| Formula | Symmetry | System | Functional | Remark | Result |
|---|---|---|---|---|---|
| CoRhAs2 | P21/m | - | PET-OMat-S (machine-learned potential) | - | formation energy -0.37 eV/atom |
| KNaMoO2F4 | P4/nmm | (100) surface, 12.0 Å film | LDA | doubtful: the cells may differ in a second way, such as a distortion that only some of them made, so their differences needn't come from the stated change | calculated bandgap 3.00 eV |
| YRu2CP | C2/c | La substituting for Y, 1 in 6 | PBEsol | - | electronic density of states near the Fermi level (within about 0.4 eV) 0.364 states/eV per atom |
| Ti5Mo3 | Pmm2 | Mn substituting for Ti (site 1 of 4), 1 in 20 | SG4 | - | electronic density of states near the Fermi level (within about 0.4 eV) 1.393 states/eV per atom |
| Sc3PtAu2In3 | P31m | Zn_In, on 1 of 9 sublattice sites | PBEsol | - | electronic density of states near the Fermi level (within about 0.4 eV) 0.523 states/eV per atom |
| Rb2NaAlH6 | Fm-3m | Ge_Al, on 1 of 4 sublattice sites | r2SCAN+rVV10 | doubtful | total spin magnetic moment of the cell 0.481 Bohr magnetons; maximum local spin moment 0.054 Bohr magnetons |
| Pt5AgZn6 | Cmmm | - | vdW-DF2 | doubtful: it includes the strain energy of another functional's geometry | formation energy -0.28 eV/atom |
| Fe2Co3Ni2 | R3m | (11-20) surface plane, 3.7 Å thick | PET-OMat-S (machine-learned potential) | - | E_surf 2.40 J/m2 |